Computed values

Formula	Space group	Theory	Result
Zr3Rh2Si3	Cmcm	r²SCAN	imaginary part of the interband dielectric function at 3 eV 15; imaginary part of the interband dielectric function at 5 eV 10
La2Ag7Al3	P2/m	r²SCAN	imaginary part of the interband dielectric function at 0.5 eV 90; imaginary part of the interband dielectric function at 0.75 eV 49; imaginary part of the interband dielectric function at 1 eV 30; imaginary part of the interband dielectric function at 1.25 eV 24; imaginary part of the interband dielectric function at 1.5 eV 16; imaginary part of the interband dielectric function at 2 eV 13
SrCaN	C2/m	r2SCAN+rVV10	imaginary part of the interband dielectric function at 0.5 eV 0.26; imaginary part of the interband dielectric function at 0.75 eV 0.14; imaginary part of the interband dielectric function at 1 eV 0.21; imaginary part of the interband dielectric function at 1.25 eV 0.16; imaginary part of the interband dielectric function at 1.5 eV 0.28; imaginary part of the interband dielectric function at 2 eV 3.5
V2GaN	R-3m	r²SCAN	imaginary part of the interband dielectric function at 0.5 eV 42; imaginary part of the interband dielectric function at 0.75 eV 55; imaginary part of the interband dielectric function at 1 eV 44; imaginary part of the interband dielectric function at 1.25 eV 36; imaginary part of the interband dielectric function at 1.5 eV 30; imaginary part of the interband dielectric function at 2 eV 20
Pd2CuAu3	Cmmm	r²SCAN	imaginary part of the interband dielectric function at 3 eV 11; imaginary part of the interband dielectric function at 5 eV 4.9
Ni8SiAs2	C2/m	r²SCAN	imaginary part of the interband dielectric function at 0.5 eV 86; imaginary part of the interband dielectric function at 0.75 eV 48; imaginary part of the interband dielectric function at 1 eV 35; imaginary part of the interband dielectric function at 1.25 eV 31; imaginary part of the interband dielectric function at 1.5 eV 27; imaginary part of the interband dielectric function at 2 eV 17
LiSr2AlSi2	Ibam	r²SCAN	imaginary part of the interband dielectric function at 3 eV 19; imaginary part of the interband dielectric function at 5 eV 6.8
Ni4B3	C2/c	r²SCAN	imaginary part of the interband dielectric function at 3 eV 12; imaginary part of the interband dielectric function at 5 eV 8.1
Au2AgIn	Pmmn	r²SCAN	imaginary part of the interband dielectric function at 3 eV 6.1; imaginary part of the interband dielectric function at 5 eV 3.8
Sc5NiIn4	P4/mmm	r²SCAN	imaginary part of the interband dielectric function at 0.5 eV 42; imaginary part of the interband dielectric function at 0.75 eV 29; imaginary part of the interband dielectric function at 1 eV 21; imaginary part of the interband dielectric function at 1.25 eV 17; imaginary part of the interband dielectric function at 1.5 eV 15; imaginary part of the interband dielectric function at 2 eV 15
La2IrPt	P-3m1	r²SCAN	imaginary part of the interband dielectric function at 3 eV 13; imaginary part of the interband dielectric function at 5 eV 9.5
Hf3Zr2In3	Pmmm	r²SCAN	imaginary part of the interband dielectric function at 3 eV 14; imaginary part of the interband dielectric function at 5 eV 10
Ta2Tc	I4/mmm	r²SCAN	imaginary part of the interband dielectric function at 3 eV 28; imaginary part of the interband dielectric function at 5 eV 14
La5GeTe4	I4/m	r2SCAN+rVV10	imaginary part of the interband dielectric function at 3 eV 5.5; imaginary part of the interband dielectric function at 5 eV 9.9
Y3Pd3Al8	Immm	r²SCAN	imaginary part of the interband dielectric function at 0.5 eV 39; imaginary part of the interband dielectric function at 0.75 eV 35; imaginary part of the interband dielectric function at 1 eV 42; imaginary part of the interband dielectric function at 1.25 eV 38; imaginary part of the interband dielectric function at 1.5 eV 35; imaginary part of the interband dielectric function at 2 eV 21
Ca2YIn3	P4/mmm	r²SCAN	imaginary part of the interband dielectric function at 3 eV 8.9; imaginary part of the interband dielectric function at 5 eV 5.3
ordered Ba0.5Ca0.5CuAs	P-3m1	r²SCAN	imaginary part of the interband dielectric function at 3 eV 13; imaginary part of the interband dielectric function at 5 eV 6.0
rock-salt yttrium monoarsenide	Fm-3m	r²SCAN	imaginary part of the interband dielectric function at 3 eV 9.5; imaginary part of the interband dielectric function at 5 eV 9.4
La2MgGa3Al4	P-4m2	r²SCAN	imaginary part of the interband dielectric function at 3 eV 21; imaginary part of the interband dielectric function at 5 eV 6.7
ordered LaIr2In0.5Ga1.5	P-4m2	r²SCAN	imaginary part of the interband dielectric function at 3 eV 16; imaginary part of the interband dielectric function at 5 eV 6.3
Ir2ZnIn	P4/mmm	r²SCAN	imaginary part of the interband dielectric function at 3 eV 12; imaginary part of the interband dielectric function at 5 eV 5.2
Ca3AuGe3	C2/m	r²SCAN	imaginary part of the interband dielectric function at 3 eV 15; imaginary part of the interband dielectric function at 5 eV 6.4
LaYZn2Ge2	P6_3/mmc	r²SCAN	imaginary part of the interband dielectric function at 0.5 eV 0.75; imaginary part of the interband dielectric function at 0.75 eV 8.5; imaginary part of the interband dielectric function at 1 eV 24; imaginary part of the interband dielectric function at 1.25 eV 22; imaginary part of the interband dielectric function at 1.5 eV 20; imaginary part of the interband dielectric function at 2 eV 24
AgAu6Ga	P4/mmm	r²SCAN	imaginary part of the interband dielectric function at 0.5 eV 74; imaginary part of the interband dielectric function at 0.75 eV 38; imaginary part of the interband dielectric function at 1 eV 20; imaginary part of the interband dielectric function at 1.25 eV 11; imaginary part of the interband dielectric function at 1.5 eV 7.3; imaginary part of the interband dielectric function at 2 eV 4.8
Ti4AlC2Sb	P-6m2	r²SCAN	imaginary part of the interband dielectric function at 0.5 eV 70; imaginary part of the interband dielectric function at 0.75 eV 47; imaginary part of the interband dielectric function at 1 eV 32; imaginary part of the interband dielectric function at 1.25 eV 28; imaginary part of the interband dielectric function at 1.5 eV 26; imaginary part of the interband dielectric function at 2 eV 15
Ag6Ga	R-3	r²SCAN	imaginary part of the interband dielectric function at 0.5 eV 75; imaginary part of the interband dielectric function at 0.75 eV 72; imaginary part of the interband dielectric function at 1 eV 34; imaginary part of the interband dielectric function at 1.25 eV 17; imaginary part of the interband dielectric function at 1.5 eV 9.9; imaginary part of the interband dielectric function at 2 eV 4.8
Ba3Zn2Ga2	C2/m	r²SCAN	imaginary part of the interband dielectric function at 0.5 eV 37; imaginary part of the interband dielectric function at 0.75 eV 34; imaginary part of the interband dielectric function at 1 eV 30; imaginary part of the interband dielectric function at 1.25 eV 26; imaginary part of the interband dielectric function at 1.5 eV 21; imaginary part of the interband dielectric function at 2 eV 11
Ca3Ag2Au4	C2/m	r²SCAN	imaginary part of the interband dielectric function at 3 eV 5.4; imaginary part of the interband dielectric function at 5 eV 4.5
Sr2Ca	I4/mmm	r²SCAN	imaginary part of the interband dielectric function at 3 eV 2.1; imaginary part of the interband dielectric function at 5 eV 1.9
Ti2Pt3Cu3	R32	r²SCAN	imaginary part of the interband dielectric function at 0.5 eV 29; imaginary part of the interband dielectric function at 0.75 eV 26; imaginary part of the interband dielectric function at 1 eV 23; imaginary part of the interband dielectric function at 1.25 eV 24; imaginary part of the interband dielectric function at 1.5 eV 25; imaginary part of the interband dielectric function at 2 eV 24
Y4Pt3Si	Pmm2	r²SCAN	imaginary part of the interband dielectric function at 0.5 eV 47; imaginary part of the interband dielectric function at 0.75 eV 37; imaginary part of the interband dielectric function at 1 eV 30; imaginary part of the interband dielectric function at 1.25 eV 24; imaginary part of the interband dielectric function at 1.5 eV 23; imaginary part of the interband dielectric function at 2 eV 17
Sr2Pd3AlSn4	P-4m2	r²SCAN	imaginary part of the interband dielectric function at 0.5 eV 72; imaginary part of the interband dielectric function at 0.75 eV 43; imaginary part of the interband dielectric function at 1 eV 27; imaginary part of the interband dielectric function at 1.25 eV 17; imaginary part of the interband dielectric function at 1.5 eV 14; imaginary part of the interband dielectric function at 2 eV 11